Within r2SCAN, Y$_{3}$ZrO$_{6}$ (space group R$\bar{3}$) is found to have a total magnetic moment per atom of 0.0 μ_B/atom.